PbK2P4O12 (I-4) (T/K = 300) was studied in r2SCAN, where its frequency below which phonons contribute 50% of κ_L in 100 nm grains equals 41 cm-1 and its frequency below which phonons contribute 90% of κ_L in 100 nm grains equals 503 cm-1.
Sr6YRh(BO3)6 (R-3) (at 600 K) was studied in r2SCAN, where its frequency below which phonons contribute 50% of κ_L in 100 nm grains equals 54 cm-1 and its frequency below which phonons contribute 90% of κ_L in 100 nm grains equals 167 cm-1.
VCu2AgSe4 (P-42m) (T/K = 300) was studied in r2SCAN, where its frequency below which phonons contribute 50% of κ_L in 100 nm grains equals 33 cm-1 and its frequency below which phonons contribute 90% of κ_L in 100 nm grains equals 69 cm-1.
Within r2SCAN, Sn3Mg2O8 (P6_3mc) (T/K = 600) is found to have a frequency below which phonons contribute 50% of κ_L in 100 nm grains of 71 cm-1 and a frequency below which phonons contribute 90% of κ_L in 100 nm grains of 172 cm-1.
Within r2SCAN, Cr4GaMnS8 (F-43m) (T/K = 600) is found to have a frequency below which phonons contribute 50% of κ_L in 100 nm grains of 71 cm-1 and a frequency below which phonons contribute 90% of κ_L in 100 nm grains of 183 cm-1.
Within r2SCAN+rVV10, SnGe3S4 (Pm) (at 300 K) is found to have a frequency below which phonons contribute 50% of κ_L in 100 nm grains of 64 cm-1 and a frequency below which phonons contribute 90% of κ_L in 100 nm grains of 127 cm-1.
Within r2SCAN+rVV10, beta-zirconium nitride chloride (T/K = 600) is found to have a frequency below which phonons contribute 50% of κ_L in 100 nm grains of 104 cm-1 and a frequency below which phonons contribute 90% of κ_L in 100 nm grains of 238 cm-1.
NbCoSr4O8 (Cmmm) (T/K = 600) was studied in r2SCAN+U, where its frequency below which phonons contribute 50% of κ_L in 100 nm grains equals 83 cm-1 and its frequency below which phonons contribute 90% of κ_L in 100 nm grains equals 408 cm-1.